Simulation summary

When In substituting for Pb (site 2 of 2) in LiIrPb2O6 [R3] (1 in 8) is calculated with vdW-DF-C09 (remark: doubtful: it includes the strain energy of another functional's geometry), the ΔE<sub>sub</sub> is -0.50 eV.

When In substituting for Sr in tetragonal SrTiO3 [I4/mcm] (1 in 8) is calculated with DFT (r2SCAN) (remark: doubtful: the cell's symmetry or starting geometry may have kept it from a lower structure), the ΔE<sub>sub</sub> is 6.17 eV.

When a substitutional P impurity at the O site (P<sub>O</sub>) (site 1 of 2) in rhombohedral MoO<sub>2</sub> [R3m] (sublattice concentration 1/24) is calculated with DFT (LDA) (remark: doubtful: it includes the strain energy of another functional's geometry), the ΔE<sub>sub</sub> is 4.27 eV.

When a substitutional Ag impurity at the Rh site (Ag<sub>Rh</sub>) in tetragonal MgRh<sub>2</sub>NiC [P4/mmm] (sublattice concentration 1/12) is calculated with PET-OMat-S (machine-learned potential), the ΔE<sub>sub</sub> is 1.51 eV.

We ran r2SCAN+rVV10 on Co substituting for Li (site 2 of 5) in Li4WO5 [P-1] (1 in 16) and found that its ΔE<sub>sub</sub> is 3.29 eV.

When a substitutional Li impurity at the Mg site (Li<sub>Mg</sub>) in orthorhombic Mg<sub>2</sub>LaPt [Cmcm] (sublattice concentration 1/12) is calculated with N12, the ΔE<sub>sub</sub> is 0.46 eV.

We ran r2SCAN+rVV10 on a substitutional P impurity at the Se site (P<sub>Se</sub>) (site 1 of 5) in trigonal Pt<sub>4</sub>SSe<sub>5</sub>Te<sub>2</sub> [P3m1] (sublattice concentration 1/15) and found that its ΔE<sub>sub</sub> is 0.28 eV.

We ran hybrid DFT (HSE06) on a substitutional Li impurity at the Cu site (Li<sub>Cu</sub>) in tetragonal CuAuSn [I4/mmm] (sublattice concentration 1/10) and found that its ΔE<sub>sub</sub> is -0.85 eV.

We ran r2SCAN+D3(BJ) on a substitutional Sc impurity at the Ge site (Sc<sub>Ge</sub>) in tetragonal GeS<sub>2</sub> [P4<sub>2</sub>/nmc] (sublattice concentration 1/8) (remark: doubtful) and found that its ΔE<sub>sub</sub> is -2.39 eV.

We ran DFT (r2SCAN) on a substitutional Mo impurity at the Bi site (Mo<sub>Bi</sub>) (site 2 of 2) in triclinic BiTaO<sub>4</sub> [P-1] (sublattice concentration 1/4) (remark: doubtful: it includes the strain energy of another functional's geometry) and found that its ΔE<sub>sub</sub> is 0.28 eV.

When Ge substituting for V in V [Im-3m] (1 in 32) is calculated with DFT-PBEsol, the ΔE<sub>sub</sub> is -1.27 eV.

When a substitutional Lu impurity at the Ta site (Lu<sub>Ta</sub>) in trigonal TaSi<sub>2</sub> [P3<sub>2</sub>12] (sublattice concentration 1/9) is calculated with MACE-MPA-0 (machine-learned potential), the ΔE<sub>sub</sub> is 1.35 eV.